AgZn2GaS4 (I-42m), temperature: 300, mass of: Ga, mass: 27.0 / Boltzmann equation in the hybrid HSE06, with Ga's mass set to 27 / average lattice thermal conductivity at room temperature from the Boltzmann transport equation (HSE06, mass of one element changed) 5.26 W/(m·K) / largest principal value of the HSE06 BTE lattice thermal conductivity tensor at room temperature after mass substitution on one element 5.58 W/(m·K) / phonon thermal conductivity κ_ph in the lowest-κ direction at room temperature, from the Boltzmann equation with the HSE06 hybrid functional and a modified mass for one element 4.63 W/(m·K) / lattice thermal conductivity anisotropy ratio κ_max/κ_min at room temperature (BTE, HSE06, one element's mass changed) 1.20 / directionally averaged lattice thermal conductivity of the isotopically pure crystal at room temperature from the Boltzmann transport equation using HSE06, with an altered atomic mass for one element 5.37 W/(m·K) / mean frequency-normalised phonon broadening at room temperature from HSE06 Boltzmann transport with one element's atomic mass artificially changed 1.96 %
Cd4OS3 (P-43m), temperature: 300, grain: 20, mass of: S, mass: 79.0 / Boltzmann equation in the hybrid HSE06, with S's mass set to 79 / average lattice thermal conductivity at room temperature from the Boltzmann transport equation (HSE06, mass of one element changed) 5.49 W/(m·K) / largest principal value of the HSE06 BTE lattice thermal conductivity tensor at room temperature after mass substitution on one element 5.49 W/(m·K) / phonon thermal conductivity κ_ph in the lowest-κ direction at room temperature, from the Boltzmann equation with the HSE06 hybrid functional and a modified mass for one element 5.49 W/(m·K) / lattice thermal conductivity anisotropy ratio κ_max/κ_min at room temperature (BTE, HSE06, one element's mass changed) 1.00 / directionally averaged lattice thermal conductivity of the isotopically pure crystal at room temperature from the Boltzmann transport equation using HSE06, with an altered atomic mass for one element 5.55 W/(m·K) / mean frequency-normalised phonon broadening at room temperature from HSE06 Boltzmann transport with one element's atomic mass artificially changed 1.91 %
MgZn4O5 (Cmc21), temperature: 300, mass of: Mg, mass: 65.4 / Boltzmann equation in the hybrid HSE06, with Mg's mass set to 65.4 / average lattice thermal conductivity at room temperature from the Boltzmann transport equation (HSE06, mass of one element changed) 43.18 W/(m·K) / largest principal value of the HSE06 BTE lattice thermal conductivity tensor at room temperature after mass substitution on one element 49.46 W/(m·K) / phonon thermal conductivity κ_ph in the lowest-κ direction at room temperature, from the Boltzmann equation with the HSE06 hybrid functional and a modified mass for one element 37.16 W/(m·K) / lattice thermal conductivity anisotropy ratio κ_max/κ_min at room temperature (BTE, HSE06, one element's mass changed) 1.33 / directionally averaged lattice thermal conductivity of the isotopically pure crystal at room temperature from the Boltzmann transport equation using HSE06, with an altered atomic mass for one element 47.42 W/(m·K) / mean frequency-normalised phonon broadening at room temperature from HSE06 Boltzmann transport with one element's atomic mass artificially changed 0.84 %
LiSrAs (Pnma), temperature: 300, mass of: Sr, mass: 40.1 / Boltzmann equation in the hybrid HSE06, with Sr's mass set to 40.1 / average lattice thermal conductivity at room temperature from the Boltzmann transport equation (HSE06, mass of one element changed) 3.17 W/(m·K) / largest principal value of the HSE06 BTE lattice thermal conductivity tensor at room temperature after mass substitution on one element 4.16 W/(m·K) / phonon thermal conductivity κ_ph in the lowest-κ direction at room temperature, from the Boltzmann equation with the HSE06 hybrid functional and a modified mass for one element 2.46 W/(m·K) / lattice thermal conductivity anisotropy ratio κ_max/κ_min at room temperature (BTE, HSE06, one element's mass changed) 1.69 / directionally averaged lattice thermal conductivity of the isotopically pure crystal at room temperature from the Boltzmann transport equation using HSE06, with an altered atomic mass for one element 3.18 W/(m·K) / mean frequency-normalised phonon broadening at room temperature from HSE06 Boltzmann transport with one element's atomic mass artificially changed 2.20 %
Y2GaSe (Cmcm), temperature: 300, grain: 20, mass of: Se, mass: 200.6 / Boltzmann equation in the hybrid HSE06, with Se's mass set to 200.6 (remark: without scattering by electrons; metallic, and in good metals electrons carry most of the heat; the lattice part leaves out scattering by electrons, so may be too high) / average lattice thermal conductivity at room temperature from the Boltzmann transport equation (HSE06, mass of one element changed) 9.28 W/(m·K) / largest principal value of the HSE06 BTE lattice thermal conductivity tensor at room temperature after mass substitution on one element 12.26 W/(m·K) / phonon thermal conductivity κ_ph in the lowest-κ direction at room temperature, from the Boltzmann equation with the HSE06 hybrid functional and a modified mass for one element 4.44 W/(m·K) / lattice thermal conductivity anisotropy ratio κ_max/κ_min at room temperature (BTE, HSE06, one element's mass changed) 2.76 / directionally averaged lattice thermal conductivity of the isotopically pure crystal at room temperature from the Boltzmann transport equation using HSE06, with an altered atomic mass for one element 9.67 W/(m·K) / lattice thermal conductivity along the a axis at room temperature from the Boltzmann transport equation using HSE06, with the mass of one element altered 11.14 W/(m·K)
Cs2ZnSnTe4 (I-42m), temperature: 300, grain: 20, mass of: Cs, mass: 300.0 / Boltzmann equation in the hybrid HSE06, with Cs's mass set to 300 / average lattice thermal conductivity at room temperature from the Boltzmann transport equation (HSE06, mass of one element changed) 0.66 W/(m·K) / largest principal value of the HSE06 BTE lattice thermal conductivity tensor at room temperature after mass substitution on one element 1.33 W/(m·K) / phonon thermal conductivity κ_ph in the lowest-κ direction at room temperature, from the Boltzmann equation with the HSE06 hybrid functional and a modified mass for one element 0.32 W/(m·K) / lattice thermal conductivity anisotropy ratio κ_max/κ_min at room temperature (BTE, HSE06, one element's mass changed) 4.11 / directionally averaged lattice thermal conductivity of the isotopically pure crystal at room temperature from the Boltzmann transport equation using HSE06, with an altered atomic mass for one element 0.67 W/(m·K) / mean frequency-normalised phonon broadening at room temperature from HSE06 Boltzmann transport with one element's atomic mass artificially changed 4.23 %
AgZnGaS3 (Cm), temperature: 300, grain: 20, mass of: S, mass: 127.6 / Boltzmann equation in the hybrid HSE06, with S's mass set to 127.6 / average lattice thermal conductivity at room temperature from the Boltzmann transport equation (HSE06, mass of one element changed) 3.11 W/(m·K) / largest principal value of the HSE06 BTE lattice thermal conductivity tensor at room temperature after mass substitution on one element 3.48 W/(m·K) / phonon thermal conductivity κ_ph in the lowest-κ direction at room temperature, from the Boltzmann equation with the HSE06 hybrid functional and a modified mass for one element 2.66 W/(m·K) / lattice thermal conductivity anisotropy ratio κ_max/κ_min at room temperature (BTE, HSE06, one element's mass changed) 1.31 / directionally averaged lattice thermal conductivity of the isotopically pure crystal at room temperature from the Boltzmann transport equation using HSE06, with an altered atomic mass for one element 3.13 W/(m·K) / mean frequency-normalised phonon broadening at room temperature from HSE06 Boltzmann transport with one element's atomic mass artificially changed 2.59 %
AgCo4GaSe8 (F-43m), temperature: 300, mass of: Ag, mass: 63.5 / Boltzmann equation in the hybrid HSE06, with Ag's mass set to 63.5 / average lattice thermal conductivity at room temperature from the Boltzmann transport equation (HSE06, mass of one element changed) 10.50 W/(m·K) / largest principal value of the HSE06 BTE lattice thermal conductivity tensor at room temperature after mass substitution on one element 10.50 W/(m·K) / phonon thermal conductivity κ_ph in the lowest-κ direction at room temperature, from the Boltzmann equation with the HSE06 hybrid functional and a modified mass for one element 10.50 W/(m·K) / lattice thermal conductivity anisotropy ratio κ_max/κ_min at room temperature (BTE, HSE06, one element's mass changed) 1.00 / directionally averaged lattice thermal conductivity of the isotopically pure crystal at room temperature from the Boltzmann transport equation using HSE06, with an altered atomic mass for one element 10.69 W/(m·K) / mean frequency-normalised phonon broadening at room temperature from HSE06 Boltzmann transport with one element's atomic mass artificially changed 0.71 %
Mn(SeO3)2 (P21/c), temperature: 300, grain: 50, mass of: O, mass: 32.0 / Boltzmann equation in the hybrid HSE06, with O's mass set to 32 (remark: without scattering by spins) / average lattice thermal conductivity at room temperature from the Boltzmann transport equation (HSE06, mass of one element changed) 8.12 W/(m·K) / largest principal value of the HSE06 BTE lattice thermal conductivity tensor at room temperature after mass substitution on one element 11.31 W/(m·K) / phonon thermal conductivity κ_ph in the lowest-κ direction at room temperature, from the Boltzmann equation with the HSE06 hybrid functional and a modified mass for one element 5.11 W/(m·K) / lattice thermal conductivity anisotropy ratio κ_max/κ_min at room temperature (BTE, HSE06, one element's mass changed) 2.21 / directionally averaged lattice thermal conductivity of the isotopically pure crystal at room temperature from the Boltzmann transport equation using HSE06, with an altered atomic mass for one element 8.18 W/(m·K) / lattice thermal conductivity along the a axis at room temperature from the Boltzmann transport equation using HSE06, with the mass of one element altered 11.30 W/(m·K)
CaY2Te4 (P2/m), temperature: 300, mass of: Ca, mass: 127.6 / Boltzmann equation in the hybrid HSE06, with Ca's mass set to 127.6 / average lattice thermal conductivity at room temperature from the Boltzmann transport equation (HSE06, mass of one element changed) 2.59 W/(m·K) / largest principal value of the HSE06 BTE lattice thermal conductivity tensor at room temperature after mass substitution on one element 3.14 W/(m·K) / phonon thermal conductivity κ_ph in the lowest-κ direction at room temperature, from the Boltzmann equation with the HSE06 hybrid functional and a modified mass for one element 1.72 W/(m·K) / lattice thermal conductivity anisotropy ratio κ_max/κ_min at room temperature (BTE, HSE06, one element's mass changed) 1.83 / directionally averaged lattice thermal conductivity of the isotopically pure crystal at room temperature from the Boltzmann transport equation using HSE06, with an altered atomic mass for one element 2.63 W/(m·K) / mean frequency-normalised phonon broadening at room temperature from HSE06 Boltzmann transport with one element's atomic mass artificially changed 1.43 %
LiLaTiO4 (P4/nmm), temperature: 300, mass of: Li, mass: 107.9 / Boltzmann equation in the hybrid HSE06, with Li's mass set to 107.9 / average lattice thermal conductivity at room temperature from the Boltzmann transport equation (HSE06, mass of one element changed) 3.97 W/(m·K) / largest principal value of the HSE06 BTE lattice thermal conductivity tensor at room temperature after mass substitution on one element 4.65 W/(m·K) / phonon thermal conductivity κ_ph in the lowest-κ direction at room temperature, from the Boltzmann equation with the HSE06 hybrid functional and a modified mass for one element 2.60 W/(m·K) / lattice thermal conductivity anisotropy ratio κ_max/κ_min at room temperature (BTE, HSE06, one element's mass changed) 1.79 / directionally averaged lattice thermal conductivity of the isotopically pure crystal at room temperature from the Boltzmann transport equation using HSE06, with an altered atomic mass for one element 4.03 W/(m·K) / mean frequency-normalised phonon broadening at room temperature from HSE06 Boltzmann transport with one element's atomic mass artificially changed 3.77 %
CuHg2InS4 (I-4), temperature: 300, mass of: In, mass: 27.0 / Boltzmann equation in the hybrid HSE06, with In's mass set to 27 / average lattice thermal conductivity at room temperature from the Boltzmann transport equation (HSE06, mass of one element changed) 1.37 W/(m·K) / largest principal value of the HSE06 BTE lattice thermal conductivity tensor at room temperature after mass substitution on one element 1.41 W/(m·K) / phonon thermal conductivity κ_ph in the lowest-κ direction at room temperature, from the Boltzmann equation with the HSE06 hybrid functional and a modified mass for one element 1.29 W/(m·K) / lattice thermal conductivity anisotropy ratio κ_max/κ_min at room temperature (BTE, HSE06, one element's mass changed) 1.09 / directionally averaged lattice thermal conductivity of the isotopically pure crystal at room temperature from the Boltzmann transport equation using HSE06, with an altered atomic mass for one element 1.38 W/(m·K) / mean frequency-normalised phonon broadening at room temperature from HSE06 Boltzmann transport with one element's atomic mass artificially changed 4.10 %
Bi2NiO6 (P42/mnm), temperature: 300, mass of: Bi, mass: 96.0 / Boltzmann equation in the hybrid HSE06, with Bi's mass set to 96 (remark: without scattering by spins) / average lattice thermal conductivity at room temperature from the Boltzmann transport equation (HSE06, mass of one element changed) 15.39 W/(m·K) / largest principal value of the HSE06 BTE lattice thermal conductivity tensor at room temperature after mass substitution on one element 17.25 W/(m·K) / phonon thermal conductivity κ_ph in the lowest-κ direction at room temperature, from the Boltzmann equation with the HSE06 hybrid functional and a modified mass for one element 14.46 W/(m·K) / lattice thermal conductivity anisotropy ratio κ_max/κ_min at room temperature (BTE, HSE06, one element's mass changed) 1.19 / directionally averaged lattice thermal conductivity of the isotopically pure crystal at room temperature from the Boltzmann transport equation using HSE06, with an altered atomic mass for one element 15.50 W/(m·K) / lattice thermal conductivity along the a axis at room temperature from the Boltzmann transport equation using HSE06, with the mass of one element altered 14.46 W/(m·K)
SnPN3 (P21), temperature: 300, mass of: Sn, mass: 28.1 / Boltzmann equation in the hybrid HSE06, with Sn's mass set to 28.1 / average lattice thermal conductivity at room temperature from the Boltzmann transport equation (HSE06, mass of one element changed) 21.18 W/(m·K) / largest principal value of the HSE06 BTE lattice thermal conductivity tensor at room temperature after mass substitution on one element 24.32 W/(m·K) / phonon thermal conductivity κ_ph in the lowest-κ direction at room temperature, from the Boltzmann equation with the HSE06 hybrid functional and a modified mass for one element 19.49 W/(m·K) / lattice thermal conductivity anisotropy ratio κ_max/κ_min at room temperature (BTE, HSE06, one element's mass changed) 1.25 / directionally averaged lattice thermal conductivity of the isotopically pure crystal at room temperature from the Boltzmann transport equation using HSE06, with an altered atomic mass for one element 21.27 W/(m·K) / mean frequency-normalised phonon broadening at room temperature from HSE06 Boltzmann transport with one element's atomic mass artificially changed 0.96 %
Na2MgGeO4 (Pc), temperature: 300, mass of: Ge, mass: 164.6 / Boltzmann equation in the hybrid HSE06, with Ge's mass set to 164.6 / average lattice thermal conductivity at room temperature from the Boltzmann transport equation (HSE06, mass of one element changed) 7.04 W/(m·K) / largest principal value of the HSE06 BTE lattice thermal conductivity tensor at room temperature after mass substitution on one element 7.89 W/(m·K) / phonon thermal conductivity κ_ph in the lowest-κ direction at room temperature, from the Boltzmann equation with the HSE06 hybrid functional and a modified mass for one element 6.09 W/(m·K) / lattice thermal conductivity anisotropy ratio κ_max/κ_min at room temperature (BTE, HSE06, one element's mass changed) 1.30 / directionally averaged lattice thermal conductivity of the isotopically pure crystal at room temperature from the Boltzmann transport equation using HSE06, with an altered atomic mass for one element 7.17 W/(m·K) / mean frequency-normalised phonon broadening at room temperature from HSE06 Boltzmann transport with one element's atomic mass artificially changed 2.00 %
Y2AuTe (Cmcm), temperature: 300, mass of: Au, mass: 89.0 / Boltzmann equation in the hybrid HSE06, with Au's mass set to 89 (remark: without scattering by electrons; metallic, and in good metals electrons carry most of the heat; the lattice part leaves out scattering by electrons, so may be too high) / average lattice thermal conductivity at room temperature from the Boltzmann transport equation (HSE06, mass of one element changed) 5.06 W/(m·K) / largest principal value of the HSE06 BTE lattice thermal conductivity tensor at room temperature after mass substitution on one element 7.21 W/(m·K) / phonon thermal conductivity κ_ph in the lowest-κ direction at room temperature, from the Boltzmann equation with the HSE06 hybrid functional and a modified mass for one element 2.39 W/(m·K) / lattice thermal conductivity anisotropy ratio κ_max/κ_min at room temperature (BTE, HSE06, one element's mass changed) 3.01 / directionally averaged lattice thermal conductivity of the isotopically pure crystal at room temperature from the Boltzmann transport equation using HSE06, with an altered atomic mass for one element 5.11 W/(m·K) / lattice thermal conductivity along the a axis at room temperature from the Boltzmann transport equation using HSE06, with the mass of one element altered 5.57 W/(m·K)
Nd2Pt2O7 (Fd-3m), temperature: 300, mass of: Pt, mass: 118.7 / Boltzmann equation in the hybrid HSE06, with Pt's mass set to 118.7 / average lattice thermal conductivity at room temperature from the Boltzmann transport equation (HSE06, mass of one element changed) 13.59 W/(m·K) / largest principal value of the HSE06 BTE lattice thermal conductivity tensor at room temperature after mass substitution on one element 13.59 W/(m·K) / phonon thermal conductivity κ_ph in the lowest-κ direction at room temperature, from the Boltzmann equation with the HSE06 hybrid functional and a modified mass for one element 13.59 W/(m·K) / lattice thermal conductivity anisotropy ratio κ_max/κ_min at room temperature (BTE, HSE06, one element's mass changed) 1.00 / directionally averaged lattice thermal conductivity of the isotopically pure crystal at room temperature from the Boltzmann transport equation using HSE06, with an altered atomic mass for one element 13.77 W/(m·K) / mean frequency-normalised phonon broadening at room temperature from HSE06 Boltzmann transport with one element's atomic mass artificially changed 1.41 %
Cu2HgSiTe3Se (Cm), temperature: 300, mass of: Hg, mass: 65.0 / Boltzmann equation in the hybrid HSE06, with Hg's mass set to 65 / average lattice thermal conductivity at room temperature from the Boltzmann transport equation (HSE06, mass of one element changed) 2.56 W/(m·K) / largest principal value of the HSE06 BTE lattice thermal conductivity tensor at room temperature after mass substitution on one element 2.90 W/(m·K) / phonon thermal conductivity κ_ph in the lowest-κ direction at room temperature, from the Boltzmann equation with the HSE06 hybrid functional and a modified mass for one element 2.32 W/(m·K) / lattice thermal conductivity anisotropy ratio κ_max/κ_min at room temperature (BTE, HSE06, one element's mass changed) 1.25 / directionally averaged lattice thermal conductivity of the isotopically pure crystal at room temperature from the Boltzmann transport equation using HSE06, with an altered atomic mass for one element 2.57 W/(m·K) / mean frequency-normalised phonon broadening at room temperature from HSE06 Boltzmann transport with one element's atomic mass artificially changed 2.92 %
MgNi4O8 (R-3m), temperature: 300, mass of: Mg, mass: 175.0 / Boltzmann equation in the hybrid HSE06, with Mg's mass set to 175 (remark: without scattering by spins, k-mesh untested) / average lattice thermal conductivity at room temperature from the Boltzmann transport equation (HSE06, mass of one element changed) 18.70 W/(m·K) / largest principal value of the HSE06 BTE lattice thermal conductivity tensor at room temperature after mass substitution on one element 24.43 W/(m·K) / phonon thermal conductivity κ_ph in the lowest-κ direction at room temperature, from the Boltzmann equation with the HSE06 hybrid functional and a modified mass for one element 7.23 W/(m·K) / lattice thermal conductivity anisotropy ratio κ_max/κ_min at room temperature (BTE, HSE06, one element's mass changed) 3.38 / directionally averaged lattice thermal conductivity of the isotopically pure crystal at room temperature from the Boltzmann transport equation using HSE06, with an altered atomic mass for one element 19.86 W/(m·K) / lattice thermal conductivity along the a axis at room temperature from the Boltzmann transport equation using HSE06, with the mass of one element altered 24.43 W/(m·K)
InGaTeO6 (P321), temperature: 300, mass of: Ga, mass: 52.0 / Boltzmann equation in the hybrid HSE06, with Ga's mass set to 52 / average lattice thermal conductivity at room temperature from the Boltzmann transport equation (HSE06, mass of one element changed) 8.74 W/(m·K) / largest principal value of the HSE06 BTE lattice thermal conductivity tensor at room temperature after mass substitution on one element 9.27 W/(m·K) / phonon thermal conductivity κ_ph in the lowest-κ direction at room temperature, from the Boltzmann equation with the HSE06 hybrid functional and a modified mass for one element 8.47 W/(m·K) / lattice thermal conductivity anisotropy ratio κ_max/κ_min at room temperature (BTE, HSE06, one element's mass changed) 1.09 / directionally averaged lattice thermal conductivity of the isotopically pure crystal at room temperature from the Boltzmann transport equation using HSE06, with an altered atomic mass for one element 8.82 W/(m·K) / mean frequency-normalised phonon broadening at room temperature from HSE06 Boltzmann transport with one element's atomic mass artificially changed 1.33 %
Be2Si2AsP3 (C2), temperature: 300, mass of: As, mass: 31.0 / Boltzmann equation in the hybrid HSE06, with As's mass set to 31 / average lattice thermal conductivity at room temperature from the Boltzmann transport equation (HSE06, mass of one element changed) 122.54 W/(m·K) / largest principal value of the HSE06 BTE lattice thermal conductivity tensor at room temperature after mass substitution on one element 128.25 W/(m·K) / phonon thermal conductivity κ_ph in the lowest-κ direction at room temperature, from the Boltzmann equation with the HSE06 hybrid functional and a modified mass for one element 117.70 W/(m·K) / lattice thermal conductivity anisotropy ratio κ_max/κ_min at room temperature (BTE, HSE06, one element's mass changed) 1.09 / directionally averaged lattice thermal conductivity of the isotopically pure crystal at room temperature from the Boltzmann transport equation using HSE06, with an altered atomic mass for one element 124.74 W/(m·K) / mean frequency-normalised phonon broadening at room temperature from HSE06 Boltzmann transport with one element's atomic mass artificially changed 0.20 %
zinc-blende CdS (F-43m), temperature: 300, mass of: S, mass: 12.0 / Boltzmann equation in the hybrid HSE06, with S's mass set to 12 / average lattice thermal conductivity at room temperature from the Boltzmann transport equation (HSE06, mass of one element changed) 19.35 W/(m·K) / largest principal value of the HSE06 BTE lattice thermal conductivity tensor at room temperature after mass substitution on one element 19.35 W/(m·K) / phonon thermal conductivity κ_ph in the lowest-κ direction at room temperature, from the Boltzmann equation with the HSE06 hybrid functional and a modified mass for one element 19.35 W/(m·K) / lattice thermal conductivity anisotropy ratio κ_max/κ_min at room temperature (BTE, HSE06, one element's mass changed) 1.00 / directionally averaged lattice thermal conductivity of the isotopically pure crystal at room temperature from the Boltzmann transport equation using HSE06, with an altered atomic mass for one element 20.51 W/(m·K) / mean frequency-normalised phonon broadening at room temperature from HSE06 Boltzmann transport with one element's atomic mass artificially changed 1.20 %
BaTi4O9 (Pmmn), temperature: 300, mass of: Ba, mass: 10.0 / Boltzmann equation in the hybrid HSE06, with Ba's mass set to 10 / average lattice thermal conductivity at room temperature from the Boltzmann transport equation (HSE06, mass of one element changed) 3.11 W/(m·K) / largest principal value of the HSE06 BTE lattice thermal conductivity tensor at room temperature after mass substitution on one element 4.27 W/(m·K) / phonon thermal conductivity κ_ph in the lowest-κ direction at room temperature, from the Boltzmann equation with the HSE06 hybrid functional and a modified mass for one element 2.50 W/(m·K) / lattice thermal conductivity anisotropy ratio κ_max/κ_min at room temperature (BTE, HSE06, one element's mass changed) 1.71 / directionally averaged lattice thermal conductivity of the isotopically pure crystal at room temperature from the Boltzmann transport equation using HSE06, with an altered atomic mass for one element 3.12 W/(m·K) / mean frequency-normalised phonon broadening at room temperature from HSE06 Boltzmann transport with one element's atomic mass artificially changed 4.30 %
CaNb2O4 (Pbcm), temperature: 300, mass of: Nb, mass: 45.0 / Boltzmann equation in the hybrid HSE06, with Nb's mass set to 45 / average lattice thermal conductivity at room temperature from the Boltzmann transport equation (HSE06, mass of one element changed) 23.86 W/(m·K) / largest principal value of the HSE06 BTE lattice thermal conductivity tensor at room temperature after mass substitution on one element 31.84 W/(m·K) / phonon thermal conductivity κ_ph in the lowest-κ direction at room temperature, from the Boltzmann equation with the HSE06 hybrid functional and a modified mass for one element 11.06 W/(m·K) / lattice thermal conductivity anisotropy ratio κ_max/κ_min at room temperature (BTE, HSE06, one element's mass changed) 2.88 / directionally averaged lattice thermal conductivity of the isotopically pure crystal at room temperature from the Boltzmann transport equation using HSE06, with an altered atomic mass for one element 24.37 W/(m·K) / mean frequency-normalised phonon broadening at room temperature from HSE06 Boltzmann transport with one element's atomic mass artificially changed 0.57 %